Computed values

DFT (LDA) gives Hf3CN2 (P-3m1) (+1% uniaxial strain parallel to [0001]) an average transverse strain of -0.264 %.
DFT-PBE predicts that KAg2AsO4 (I-42m) (-1.5% uniaxial strain parallel to [110]) has an average transverse strain of 0.724 %.
DFT-PBE predicts that PbGeSi14 (P-42m) (+0.8% uniaxial strain parallel to [001]) has an average transverse strain of -0.218 %.
PBE+D3(BJ) predicts that trigonal Se (+1.6% uniaxial strain parallel to [11-20]) has an average transverse strain of -0.368 %.
DFT-PBE predicts that LaAlO3 (I4/mcm) (+1% uniaxial strain along [001]) has an average transverse strain of -0.284 %.
PBE+D3(BJ) gives WNbS3Te (P-6m2) (-2.4% uniaxial strain parallel to [11-20]) an average transverse strain of 0.566 %.
DFT-PBE predicts that Al2PAs (R3m) (-1.5% uniaxial strain parallel to [0001]) has an average transverse strain of 0.319 %.
DFT (LDA) predicts that RuNiAl2 (P4/mmm) (+2.4% uniaxial strain along [001]) has an average transverse strain of -0.702 %.
DFT (LDA) gives AlBAs2 (R3m) (-1.5% uniaxial strain parallel to [0001]) an average transverse strain of 0.338 %.
DFT-r2SCAN predicts that Ba2PbSnO6 (P4/mmm) (-1% uniaxial strain parallel to [110]) has an average transverse strain of 0.229 %.
DFT-PBE gives Ga2InN3 (P-3m1) (+2% uniaxial strain parallel to [11-20]) an average transverse strain of -0.490 %.
DFT-PBEsol gives TaNbN2 (P321) (+1.5% uniaxial strain parallel to [1-100]) an average transverse strain of -0.385 %.
DFT-PBE gives Si7C (P3m1) (-1.6% uniaxial strain parallel to [11-20]) an average transverse strain of 0.358 %.
DFT-PBE gives TaWC2 (R-3m) (+2.4% uniaxial strain parallel to [0001]) an average transverse strain of -0.689 %.
DFT (LDA) gives Hf2TiNb3N6 (P3m1) (-1.5% uniaxial strain parallel to [11-20]) an average transverse strain of 0.515 %.
DFT-PBEsol predicts that InGa4Sb5 (R3m) (-1.5% uniaxial strain parallel to [0001]) has an average transverse strain of 0.403 %.
DFT-PBEsol predicts that K2HgO2 (I4/mmm) (-0.5% uniaxial strain parallel to [110]) has an average transverse strain of 0.077 %.
DFT-PBE predicts that tetragonal BaNi2As2 (-2% uniaxial strain parallel to [001]) has an average transverse strain of 0.665 %.
DFT-PBEsol gives MnPtGa (P6_3/mmc) (-1% uniaxial strain parallel to [1-100]) an average transverse strain of 0.375 %.
DFT-PBEsol predicts that Cu2InGaO4 (P-3m1) (+1.5% uniaxial strain parallel to [0001]) has an average transverse strain of -0.568 %.
DFT-PBEsol predicts that C40 CrSi2 (-1.2% uniaxial strain parallel to [0001]) has an average transverse strain of 0.271 %.
r2SCAN+D3(BJ) gives HfSSe (R3m) (+2.4% uniaxial strain along [1-100]) an average transverse strain of -0.551 %.
DFT-PBE predicts that ZnCdSn2O6 (R3) (+3.6% uniaxial strain parallel to [0001]) has an average transverse strain of -0.598 %.
DFT-PBEsol gives Ba2S3 (I4_1md) (+3% uniaxial strain parallel to [001]) an average transverse strain of -1.177 %.
r2SCAN+D3(BJ) predicts that TaW2MoS8 (P3m1) (+3% uniaxial strain along [1-100]) has an average transverse strain of -0.545 %.
DFT-PBE predicts that Ba2ZrTiO6 (P4/mmm) (+2.4% uniaxial strain parallel to [110]) has an average transverse strain of -0.539 %.
DFT-PBE gives Hf3ZrC4 (R-3m) (-0.75% uniaxial strain parallel to [0001]) an average transverse strain of 0.158 %.
DFT-PBEsol gives Li4CuAsF3 (P6/mmm) (+0.75% uniaxial strain parallel to [0001]) (remark: doubtful) an average transverse strain of -0.204 %.
DFT (LDA) predicts that hexagonal MoP (-0.8% uniaxial strain parallel to [0001]) has an average transverse strain of 0.267 %.
DFT-r2SCAN predicts that Hf6CN5 (P-3m1) (+0.5% uniaxial strain along [1-100]) has an average transverse strain of -0.132 %.
rev-vdW-DF2 gives Sc2Ge2Te5 (P-3m1) (-1.5% uniaxial strain parallel to [1-100]) an average transverse strain of 0.344 %.
DFT-r2SCAN predicts that In2GaPSb2 (I-4m2) (-2% uniaxial strain parallel to [001]) has an average transverse strain of 0.681 %.